{"formula": "orthorhombic BGaNP", "sg": "Pmc2_1", "xc": "LDA", "formation energy [eV atom⁻¹]": -0.47}
{"formula": "orthorhombic BClSe", "sg": "Amm2", "case": "+2% uniaxial deformation along [010]", "xc": "HSE06+D3", "remark": "without LO-TO splitting", "highest phonon wavenumber at q = 0 (without LO–TO splitting) [cm-1]": 1015}
{"formula": "cubic FeIn", "sg": "Pm-3m", "xc": "PBEsol+SOC", "electronic density of states near the Fermi level (within about 0.2 eV) [states/eV per atom]": 1.334, "largest single-site spin moment (m_max) [μ_B]": 2.244, "magnitude of the largest atomic orbital magnetic moment [μ_B]": 0.117}
{"formula": "trigonal CdCl6RbY", "sg": "P312", "xc": "LAK", "electron effective mass [m_0]": 0.67}
{"formula": "orthorhombic Ag2BaS4V", "sg": "I222", "xc": "PET-OMat-S (machine-learned potential)", "modulus of rigidity (Hill average) [GPa]": 14.64, "modulus of elasticity (Hill average) [GPa]": 38.90, "ν_VRH": 0.328, "longitudinal sound speed in the polycrystalline material [km/s]": 3.534, "vt (polycrystal) [km/s]": 1.786, "θD from the mean sound velocity [K]": 206.5}
{"formula": "HfPtSi", "sg": "P-62m", "xc": "PET-OMAD-S (machine-learned potential)", "remark": "without LO-TO splitting", "highest phonon wavenumber at q = 0 (without LO–TO splitting) [cm-1]": 367}
{"formula": "rhombohedral Pt3SiY2", "sg": "R-3m", "case": "in the unit cell of Y2Rh3Si", "xc": "r2SCAN+SOC", "calculated VBM–CBM gap [eV]": 0.00}
{"formula": "tetragonal Ag2AuSn", "sg": "I-4m2", "xc": "mBEEF", "calculated VBM–CBM gap [eV]": 0.00}
{"formula": "orthorhombic MgSe2TeZn2", "sg": "Imm2", "xc": "HSE06", "remark": "without LO-TO splitting", "highest phonon wavenumber at q = 0 (without LO–TO splitting) [cm-1]": 279}
{"formula": "tetragonal CuPd2Sn", "sg": "P4/mmm", "xc": "r2SCAN", "ρ0λ within the basal plane [10⁻¹⁶ Ω m²]": 13.23, "c-axis resistivity scaling figure of merit (ρ0λ) [10⁻¹⁶ Ω m²]": 7.139}
{"formula": "Sc6S2Se2Te5", "sg": "C2/m", "xc": "r2SCAN+D3(BJ)", "hole effective mass (harmonic mean over directions) [m_0]": 0.323}
{"formula": "rhombohedral F6SrTh", "sg": "R-3", "xc": "PBEsol", "volume per atom [Å³/atom]": 24.8}
{"formula": "B2 CoGa", "sg": "Pm-3m", "xc": "optPBE-vdW", "formation energy [eV atom⁻¹]": -0.24, "measured": "formation enthalpy -71 kJ/mol, or -0.37 eV/atom (B2)"}
{"formula": "orthorhombic AuNiSrZn2", "sg": "Cmcm", "xc": "r2SCAN", "formation energy [eV atom⁻¹]": -0.35}
{"formula": "orthorhombic CuO2Sr", "sg": "Cmcm", "case": "-3% (010) biaxial strain", "xc": "PBEsol+DMFT", "largest screened d-shell local moment in the paramagnetic phase [μ_B]": 0.794, "largest equal-time local magnetic moment of any d shell [μ_B]": 0.921}
{"formula": "trigonal Be3CdSe6Zn2", "sg": "P3m1", "xc": "PET-OMat-S (machine-learned potential)", "min. optical phonon freq. at Γ (imag. as negative) [cm-1]": 28.88, "orientation-averaged phonon thermal conductivity at 300 K [W/m-K]": 5.321, "phonon thermal conductivity κph in the plane normal to c at 300 K [W/m-K]": 6.849, "lattice contribution to the c-axis thermal conductivity at 300 K [W/m-K]": 2.264, "κl,avg (300 K, no isotope scattering) [W/m-K]": 5.646}